Calculated properties

Calculations on the tetragonal Sc4IrIn3 (103) surface (P4/mmm) with r²SCAN+rVV10 yield a surface energy γ of 1.49 J/m2.
With DFT-PBEsol, we obtain for the (102) surface of SrCaTl (Pnma) a surface energy γ of 0.61 J/m2.
With DFT-r2SCAN, we obtain for the tetragonal Sm2TlH2 (001) surface (I4/mmm) a surface energy γ of 1.29 J/m2.
Calculations on the rhombohedral Ag6Cd (35-81) surface (R-3) with DFT-r2SCAN yield a surface energy γ of 0.95 J/m2.
With DFT-r2SCAN, we obtain for the monoclinic Cu2ZnSnSeS3 (010) surface (Cm) a surface energy γ of 0.47 J/m2.
With DFT-r2SCAN, we obtain for the monoclinic Pd4AuB (40-1) surface (C2/m) a surface energy γ of 1.57 J/m2.
Calculations on the (110) surface of NaIn5S8 (F-43m) with r²SCAN+rVV10 yield a surface energy γ of 0.54 J/m2.
Calculations on the (101) surface of Cu3TaSe4 (I-42m) with r²SCAN+rVV10 yield a surface energy γ of 0.19 J/m2.
Calculations on the (001) surface of LiPN2 (I-42d) with DFT-r2SCAN (remark: may be polar) yield a surface energy γ of 2.62 J/m2.
Calculations on the (110) surface of Ag8Cd (I4/mmm) with DFT-r2SCAN yield a surface energy γ of 0.96 J/m2.
Calculations on the orthorhombic La3As2Se (105) surface (Immm) with DFT-r2SCAN yield a surface energy γ of 0.78 J/m2.
Calculations on the orthorhombic ScNiCu (210) surface (Pnma) (spin polarization neglected) with DFT-r2SCAN yield a surface energy γ of 1.53 J/m2.